DFT results

Bi2S2Te (I4/mmm)
functional: HISS
near-Fermi-level density of states (DOS, window half-width ≈ 0.2 eV): 0.182 states/eV per atom

Ga2Ni2Sn (P-3m1)
functional: LDA
near-Fermi-level density of states (DOS, window half-width ≈ 0.2 eV): 0.245 states/eV per atom